| Formula | Space group | Theory | K-site V_zz [×10²¹ V/m²] | EFG asymmetry parameter η at the K site | K quadrupolar coupling constant C_Q (absolute value) [MHz] | Frequency of the uppermost K NQR line [MHz] | Mn-site V_zz [×10²¹ V/m²] | EFG asymmetry parameter η at the Mn site |
|---|---|---|---|---|---|---|---|---|
| K2MnCrCl6 | I4/m | r2SCAN+U+rVV10 | -0.84 | 0.00 | 1.22 | 0.611 | -2.70 | 0.00 |